Simulation summary

α-cristobalite SiO2(101) at a hydroxyl coverage of 4.9 nm⁻² (one OH per silanol Si), reaction O-SnMe3* + H2O → O-SnMe2(OH)* + CH4 (co-reactant's ligand exchange; following O-H* + SnMe4 → O-SnMe3* + CH4; the grafted Sn is bonded to one O of the surface), 1.63 nm² cell / transition-state theory on HSE06-D3(BJ)//r2SCAN+rVV10 (remark: r2SCAN+rVV10 missed its lab check on barriers) / log_10 k(300 °C) for barrier crossing by the adsorbed reactant (k in s⁻¹): -0.4 / log_10 k(400 °C) for barrier crossing by the adsorbed reactant (k in s⁻¹): 1.6